Computed values

r2SCAN molecular dynamics predicts that the recoil ejection of SiCl3 from the surface of bare p(2×2) buckled-dimer (100) surface of silicon modified by adding 6.8 HCl per square nanometer (kick along the outward normal to the group SiCl3 as a whole, which has 1 Si-Si bond to the surface and whose Si lies 1.03 Å below the highest atom, 1.18 nm² cell at 0 K, one trajectory after a recoil of 4.343 eV) has a rise of the SiCl3 (at 22.79 fs) of 0.55 Å, a rise of the SiCl3 (at 44.79 fs) of 1.02 Å, a rise of the SiCl3 (at 73.39 fs) of 1.52 Å, a rise of the SiCl3 (at 112.99 fs) of 2.00 Å and a rise of the SiCl3 (at 200.99 fs) of 2.50 Å.